crystal; space group; system; functional; density of states within about 0.2 eV of the Fermi energy [states/eV per atom]
Pt3CoGe4; Pm, No. 6; -; DFT-PBE; 0.366
TaTiBa2O6; P4/mmm, No. 123; biaxially strained by -2.25% in the (001) plane, cell otherwise fixed; DFT (r2SCAN); 0.219